Formula, Symmetry, System, Theory, Remark, Result, measured
monolayer BiITe stacked on monolayer antimonene, -, -, r2SCAN+rVV10 with HSE06 band edges, this method failed a lab check: barrier for holes, hole barrier from the lower sheet into the upper 0.900 eV, -
Pt(111)/CsBr(110), -, -, r2SCAN+rVV10, this method failed a lab check: work of separation, work of separation 0.648 J/m², -
orthorhombic Zr3P, "Cmcm, no. 63", (011) surface, r²SCAN, -, work function 3.9 eV, -
film of Pd3Ta on Al2O3, -, -, r²SCAN, a learned potential made the glass, work function of the parted electrode 4.47 eV; unrelaxed work of separation 1.33 J/m², -
triclinic PbY2TiTa2O12, "P-1, no. 2", -, r²SCAN, -, bulk modulus 152 GPa, -
ZnTe(110)/SrO(100), -, -, r2SCAN+rVV10, -, work of separation 0.410 J/m²; shortest distance across 1.91 Å; interface dipole 1.65 eV, -
P63/mmc Ti(0001) on Fd-3m Si(111), -, -, r2SCAN+rVV10 with HSE06 band edges, this method failed a lab check: a barrier's change between two metals on one substrate, electron barrier 0.331 eV; hole barrier 0.784 eV, "Ti on Si: Schottky barrier for electrons 0.5 eV (300 K), Schottky barrier for holes 0.61 eV (p+ Si contact)"
triclinic PdHf3O8, "P1, no. 1", -, r²SCAN, -, bulk modulus 225 GPa, -